A Rh_Mo center in 2H-molybdenum diselenide (space group P6₃/mmc) (1 in 8) was studied in TASK, where its net spin moment of the cell equals 3 μB and its largest spin moment on one atom equals 0.856 μB.
The (010) surface of Rb2LiVS4 (space group Fddd) (13.0 Å film) was studied in DFT (r2SCAN), where its electron affinity equals 3.86 eV.
Within HISS, a (001) slab of orthorhombic Bi₂SSe₂ (space group Pnma) (17.3 Å film) is found to have a calculated smallest direct gap of 1.969 eV.
A S_Te center in cubic Na₃TeF (space group Pm3̄m) (1 in 8) was studied in r²SCAN+D4 (remark: doubtful: it includes the strain energy of another functional's geometry), where its substitution energy equals -0.16 eV.
Within MACE-MPA-0 (machine-learned potential), a (0001) slab of hexagonal Ir₃Rh (space group P6₃/mmc) (4.4 Å film) is found to have a surface energy of 2.38 J/m².
Within DFT (r2SCAN), an Ag_S⁰ center (6-fold site) in rhombohedral Ag₃GaBi₃S₈ (space group R3̄m) (30-atom cell) is found to have a mean outward shift of the defect site's first shell of neighbours of 0.057 Å and a largest shift of a host atom of 0.186 Å.
Within hybrid DFT (HSE06), rhombohedral Ca₂Pd₆Si (space group R3̄m) is found to have a density of states within about 0.2 eV of the Fermi level of 0.214 states/eV per atom.
A (100) slab of tetragonal Zr₂PdGe₂ (space group P4/mbm) (13.2 Å film) was studied in DFT (r2SCAN), where its work function equals 3.41 eV.
Within rMGGAC, the (10-11) surface of Sn2Se3 (space group R-3c) (8.7 Å film) (remark: doubtful: the run may have ended in a false, metastable or unconverged electronic or spin state) is found to have a density of states within about 0.2 eV of the Fermi level of 0.477 states/eV per atom.
Within DFT (PBEsol), Cs2GeBr5I (space group I4mm) is found to have a bulk modulus of 11 GPa.
Within DFT (r2SCAN), a V_Mo⁰ center (next to 2 Mo and 6 W) in orthorhombic ordered W₀.₆₂₅Mo₀.₃₇₅ (space group Pmm2) (32-atom cell) is found to have a mean outward shift of the defect site's first shell of neighbours of -0.025 Å and a largest shift of a host atom of 0.032 Å.
A (001) slab of monoclinic FeAs₄ (space group C2/m) (13.9 Å film) was studied in DFT (PBEsol), where its density of states within about 0.2 eV of the Fermi level equals 0.419 states/eV per atom.
A Cl_S center (6-fold site) in monoclinic ScTl₂BiS₄ (space group P2/m) (1 in 16) was studied in LAK, where its calculated widest gap near the Fermi level equals 1.239 eV and its calculated gap between filled and empty levels equals 0.000 eV.
Within hybrid DFT (HSE06), tetragonal ordered PbS₀.₂₅Se₀.₇₅ (space group P4/mmm) is found to have a calculated band gap of 0.81 eV.
W substituting for V in CaV2O6 (space group C2/c) (1 in 8) was studied in DFT (r2SCAN), where its net spin moment of the cell equals 1 μB and its largest spin moment on one atom equals 0.655 μB.
orthorhombic Rh₂Pt (space group Pnma) was studied in BLYP, where its density of states within about 0.4 eV of the Fermi level equals 1.585 states/eV per atom.